VTaO4 (I4_1md) by HSE -> magnetic moment 0.33 μB per atom
Ni7Al (I4/mmm), +1.5% biaxial strain in the (100) plane, other dimensions held by HSE -> magnetic moment 0.63 μB per atom
double perovskite K2LiAlH6 by r²SCAN -> calculated band gap 3.08 eV
Lu2NiZn (Fm-3m) by GGA-PBEsol -> volume 18.6 Å³ per atom
Mg2Al2Se5 (P-3m1) by r2SCAN+D3(BJ) -> formation energy -1.21 eV per atom
TiMoN2 (Amm2), on the lattice of WMoN2 by HSE -> density of states within about 0.2 eV of the Fermi level 0.088 states/eV per atom
Ti3Zn2Ge (P4/mmm) by LAK (remark: doubtful) -> formation energy -0.25 eV per atom
WRu2Ni (P4/mmm) by HSE -> elastic constant C13 268.6 GPa, elastic constant C33 472.1 GPa, elastic constant C44 226.7 GPa, Poisson's ratio (Hill average) 0.272, longitudinal speed of sound in a polycrystal 6.310 km/s, transverse speed of sound in a polycrystal 3.534 km/s
In5AlP6 (P-4m2) by optB86b-vdW (remark: doubtful: it includes the strain energy of another functional's geometry) -> formation energy -0.26 eV per atom
FeBi2 (Pnnm) by r²SCAN -> density of states within about 0.2 eV of the Fermi level 0.480 states/eV per atom, spin polarisation near the Fermi level -4.06 %, largest spin moment on one atom 2.567 μB
Pd2PtAg (P4/mmm) by HSE (remark: without LO-TO splitting) -> highest zone-center phonon 192 cm⁻¹
Ta6Ge2P (P-62m) by GGA-PBEsol -> density of states within about 0.2 eV of the Fermi level 0.833 states/eV per atom, shear modulus (Hill average) 89.89 GPa, Young's modulus (Hill average) 237.5 GPa, elastic constant C11 325.4 GPa, elastic constant C12 174.0 GPa, elastic constant C13 170.2 GPa
Au4Ag2ZnCd (I4/mmm) by GGA-PBEsol -> transverse speed of sound in a polycrystal 1.334 km/s, elastic Debye temperature 175.9 K
La2BiSb (P4/mmm) by LDA -> volume 33.7 Å³ per atom
AuGaS2 (Cc) by r²SCAN (remark: doubtful: two programs disagree under PBEsol) -> mean distance to the nearest neighbour 2.297 Å
In2Ga2AlP5 (I-4m2) by HSE -> formation energy -0.47 eV per atom